Calculated properties

1. a shorted capacitor of polar (Pca21) Hf0.5Zr0.5O2 (111) between Ru(0001) electrodes, 6 cation planes thick, ordered alloy, hcp Ru strained to fit the film, abrupt single-domain model, polarization counted from cubic fluorite, polarized from bottom to top, with one added O atom just above cation plane 1 from the bottom (by its place in the cubic fluorite), one per 45 Å², neutral cell: PBEsol with a finer k-mesh on r2SCAN+rVV10 geometries (remark: not checked against measurements; the defect is spread over several sites) formation energy of the added O (relative to O2 at 0 K, uncorrected) -1.80 eV